Simulation summary

Crystal; System; Theory; Remark; Result
Ge(111), with one H on each top Ge atom; etch step (*Ge)3GeBr + H2O(g) → (*Ge)2GeBr(OH) + *GeH (H2O breaking the Ge-Ge back bond), 1.25 nm² cell; transition-state theory on rev-vdW-DF2//r²SCAN+rVV10; r2SCAN+rVV10 missed its lab check on barriers; "log10 of the rate per vacant site in s⁻¹ for barrier crossing from the gas phase, 1 Torr and 25 °C -30.4; log10 of the rate per vacant site in s⁻¹ for barrier crossing from the gas phase, 1 Torr and 250 °C -16.4; log10 of the rate per vacant site in s⁻¹ for barrier crossing from the gas phase, 1 Torr and 600 °C -8.7; log10 of the rate constant (s⁻¹) from the adsorbed state at 25 °C -24.4; log10 of the rate constant (s⁻¹) from the adsorbed state at 250 °C -9.4"
adsorbate-free GaSb(110); "reaction SbH3(g) → SbH2* + H* (dissociative adsorption; SbH2 goes to the Ga atom and H to the Sb atom) at two bonded surface atoms (bare Ga and bare Sb), cell cross-section 1.58 nm² parallel to the surface"; transition-state theory on ωB97M-V//r²SCAN+rVV10; r2SCAN+rVV10 missed its lab check on barriers; "log₁₀ of the rate of crossing the barrier from the gas, per free site, in s⁻¹, at p = 1 Torr and T = 400 °C -1.2; log₁₀ of the rate of crossing the barrier from the gas, per free site, in s⁻¹, at p = 1 Torr and T = 550 °C -0.4; log₁₀ of the rate of crossing the barrier from the gas, per free site, in s⁻¹, at p = 1 Torr and T = 700 °C 0.1; log10 of the rate constant in s⁻¹ from the adsorbed state at 400 °C 4.6; log10 of the rate constant in s⁻¹ from the adsorbed state at 550 °C 6.1; log10 of the rate constant in s⁻¹ from the adsorbed state at 700 °C 7.1"
α-AlF₃ (011̄2) surface with one additional AlF₃ unit on it; ligand transfer F* + CCl4 → Cl* + CFCl3, which hands Cl to the added Al atom (originally bonded to 5 F), simulation cell with a 1.92 nm² cross-section parallel to the surface; transition-state theory on rev-vdW-DF2//r²SCAN+rVV10; "r2SCAN+rVV10 missed its lab check on barriers; a higher saddle may lie on the way; the barrier may be largely the molecule's release from another site; the products lie above the transition state"; "log10 of the rate per vacant site in s⁻¹ for barrier crossing from the gas phase, 1 Torr and 150 °C -5.6; log10 of the rate per vacant site in s⁻¹ for barrier crossing from the gas phase, 1 Torr and 250 °C -4.1; log10 of the rate per vacant site in s⁻¹ for barrier crossing from the gas phase, 1 Torr and 350 °C -3.0; log10 of the rate constant (s⁻¹) from the adsorbed state at 150 °C 0.1; log10 of the rate constant (s⁻¹) from the adsorbed state at 250 °C 2.6; log10 of the rate constant (s⁻¹) from the adsorbed state at 350 °C 4.3"
otherwise H-covered 3C-SiC(001)-2×1; "reaction C2H2(g) → C2H2* (addition to dangling bonds; one C atom bonds to the bare site) at a bare Si atom, a neighbouring Si bears H, 1.52 nm² cell"; transition-state theory on ωB97M-V//r²SCAN+rVV10; r2SCAN+rVV10 missed its lab check on barriers; "log₁₀ of the rate of crossing the barrier from the gas, per free site, in s⁻¹, at p = 1 Torr and T = 1100 °C 3.9; log₁₀ of the rate of crossing the barrier from the gas, per free site, in s⁻¹, at p = 1 Torr and T = 1350 °C 4.0; log₁₀ of the rate of crossing the barrier from the gas, per free site, in s⁻¹, at p = 1 Torr and T = 1600 °C 4.1"
H-Si(110) surface with each top Si atom singly terminated; etch step (*Si)(*SiH)2SiCl + HF(g) → (*Si)(*SiH)SiClF + *SiH2 (HF breaking the Si-Si chain bond), computational cell spanning 1.25 nm² in the surface plane; transition-state theory on HSE06-D3(BJ)//r²SCAN+rVV10 with a CCSD(T) cluster correction; r2SCAN+rVV10 missed its lab check on barriers; "base-10 logarithm of the reaction rate in s⁻¹ per unoccupied site, starting from the gaseous reactant at 1 Torr and 25 °C -34.8; base-10 logarithm of the reaction rate in s⁻¹ per unoccupied site, starting from the gaseous reactant at 1 Torr and 250 °C -18.6; base-10 logarithm of the reaction rate in s⁻¹ per unoccupied site, starting from the gaseous reactant at 1 Torr and 600 °C -9.9; log10 of the rate constant in s⁻¹ for reaction from the adsorbed state at 25 °C -28.1"
bare (111)B face of GaAs reconstructed with 2×2 periodicity; reaction HCl(g) → Cl* + H* (dissociative adsorption) at two atoms of one trimer (bare As and bare As), cell cross-section 1.66 nm² parallel to the surface; transition-state theory on r²SCAN+rVV10; "this method missed its lab check on barriers; a lower path may exist"; "log₁₀ of the rate of crossing the barrier from the gas, per free site, in s⁻¹, at p = 1 Torr and T = 400 °C -4.8; log₁₀ of the rate of crossing the barrier from the gas, per free site, in s⁻¹, at p = 1 Torr and T = 550 °C -3.2; log₁₀ of the rate of crossing the barrier from the gas, per free site, in s⁻¹, at p = 1 Torr and T = 700 °C -2.2; log10 of the rate constant in s⁻¹ from the adsorbed state at 400 °C 2.2; log10 of the rate constant in s⁻¹ from the adsorbed state at 550 °C 4.1; log10 of the rate constant in s⁻¹ from the adsorbed state at 700 °C 5.4"
monoclinic HfO₂(001) hydroxylated to 7.6 bridging OH/nm²; "reaction O-AlMeCl* + H2O → O-AlCl(OH)* + CH4 (co-reactant's ligand exchange; following O-H* + AlMe2Cl → O-AlMeCl* + CH4; the grafted Al is bonded to two O and one OH of the surface), calculated in a cell of 1.06 square nanometers"; transition-state theory on r²SCAN+rVV10; "this method missed its lab check on barriers; the barrier may be largely the molecule's release from another site"; "base-10 logarithm of the forward reaction rate (s⁻¹ per vacant site) for the gaseous reactant at 1 Torr and 300 °C 2.8; base-10 logarithm of the forward reaction rate (s⁻¹ per vacant site) for the gaseous reactant at 1 Torr and 400 °C 2.7; log10 of the rate constant (s⁻¹) for reaction from the adsorbed state at 100 °C 0.0; log10 of the rate constant (s⁻¹) for reaction from the adsorbed state at 200 °C 2.7; log10 of the rate constant (s⁻¹) for reaction from the adsorbed state at 300 °C 4.5; log10 of the rate constant (s⁻¹) for reaction from the adsorbed state at 400 °C 5.7"
otherwise clean GaN(10-10), with one Mg atom in the nearest like top site that isn't bonded to the site; "reaction NH3(g) + CH3* → NH2* + CH4(g) (exchange with a surface group; the molecule's H atom bonds to the surface group's C atom, and the rest of the molecule stays on the surface) at a surface Ga atom, a neighbouring N bears H, 1.32 nm² cell"; transition-state theory on r²SCAN+rVV10; not checked against measurements; "log₁₀ of the rate of crossing the barrier from the gas, per free site, in s⁻¹, at p = 1 Torr and T = 700 °C 2.2; log₁₀ of the rate of crossing the barrier from the gas, per free site, in s⁻¹, at p = 1 Torr and T = 900 °C 2.3; log₁₀ of the rate of crossing the barrier from the gas, per free site, in s⁻¹, at p = 1 Torr and T = 1100 °C 2.3; log10 of the rate constant in s⁻¹ from the adsorbed state at 700 °C 5.6; log10 of the rate constant in s⁻¹ from the adsorbed state at 900 °C 6.9; log10 of the rate constant in s⁻¹ from the adsorbed state at 1100 °C 7.8"
a-SiO₂ (4.1 F/nm²); "etch step (*O)SiF3 + CF2(g) → SiF3-CF2-*O (CF2 inserting into the Si-O back bond; once the site has reacted with 2 HF), Si site with starting neighbours F 1.56 Å, F 1.57 Å, F 1.57 Å, O 1.60 Å, the 1.60 Å bond being cleaved, cell area 1.45 nm²"; transition-state theory on r²SCAN+rVV10; "this method missed its lab check on barriers; one patch of a glass that a learned potential made; one site of one small amorphous model; the surface is metastable, as it has a lower form"; "base-10 logarithm of the reaction rate in s⁻¹ per unoccupied site, starting from the gaseous reactant at 1 Torr and 25 °C -8.7; base-10 logarithm of the reaction rate in s⁻¹ per unoccupied site, starting from the gaseous reactant at 1 Torr and 250 °C -5.1; base-10 logarithm of the reaction rate in s⁻¹ per unoccupied site, starting from the gaseous reactant at 1 Torr and 600 °C -3.0; log10 of the rate constant in s⁻¹ for reaction from the adsorbed state at 25 °C -3.2; log10 of the rate constant in s⁻¹ for reaction from the adsorbed state at 250 °C 2.0; log10 of the rate constant in s⁻¹ for reaction from the adsorbed state at 600 °C 4.8"
HfF4(100); "ligand transfer F* + AlCl(CH3)2 → CH3* + AlFCl(CH3), which hands CH3 to a top Hf atom (originally bonded to 6 F; already with 2 CH3 in place of as many F), 1.52 nm² cell"; transition-state theory on HSE06-D3(BJ)//r²SCAN+rVV10; "r2SCAN+rVV10 missed its lab check on barriers; a lower path may exist; the barrier may be largely the molecule's release from another site; the products lie above the transition state"; "log10 of the rate per vacant site in s⁻¹ for barrier crossing from the gas phase, 1 Torr and 350 °C -7.6; log10 of the rate constant (s⁻¹) from the adsorbed state at 150 °C -14.0; log10 of the rate constant (s⁻¹) from the adsorbed state at 250 °C -9.1; log10 of the rate constant (s⁻¹) from the adsorbed state at 350 °C -5.7"
bare α-Al2O3(1-102); etch step CF3I(g) → CF3 (on 1 Al and 1 O) + I (on 2 Al) (CF3I breaking its C-I bond), 1.22 nm² cell; transition-state theory on RPBE//r²SCAN+rVV10; not checked against measurements; "base-10 logarithm of the reaction rate in s⁻¹ per unoccupied site, starting from the gaseous reactant at 1 Torr and 25 °C -35.3; base-10 logarithm of the reaction rate in s⁻¹ per unoccupied site, starting from the gaseous reactant at 1 Torr and 250 °C -19.7; base-10 logarithm of the reaction rate in s⁻¹ per unoccupied site, starting from the gaseous reactant at 1 Torr and 600 °C -11.2"
bare hexagonal La₂O₃(0001); etch step CH2F2(g) → CH2F (on 1 La and 1 O) + F (on 3 La), with the surface's La-O formed (CH2F2 breaking its C-F bond), computational cell spanning 1.20 nm² in the surface plane; transition-state theory on RPBE//r²SCAN+rVV10; "not checked against measurements; a lower path may exist"; "base-10 logarithm of the reaction rate in s⁻¹ per unoccupied site, starting from the gaseous reactant at 1 Torr and 25 °C -34.3; base-10 logarithm of the reaction rate in s⁻¹ per unoccupied site, starting from the gaseous reactant at 1 Torr and 250 °C -18.7; base-10 logarithm of the reaction rate in s⁻¹ per unoccupied site, starting from the gaseous reactant at 1 Torr and 600 °C -10.1"